Calculated properties

At the PET-MAD-S 1.6 (machine-learned potential) level, AuSn2 (Fm-3m, #225) (at the lattice parameters of AuAl2) (remark: without LO-TO splitting) shows a highest zone-center phonon of 202 cm⁻¹.